First-principles data

compound  method  shortest C–Mo bond length between adsorbate and surface [Å]  shortest O–Mo bond length between adsorbate and surface [Å]  d_max(C-C) within the adsorbate [Å]  length of the longest C-O bond within the adsorbed species [Å]  carbon–hydrogen bond length in the adsorbate [Å]
CH2C(O)CC(C)O_ads on molybdenum (110)  rev-vdW-DF2  2.06  2.13  1.45  1.41  1.10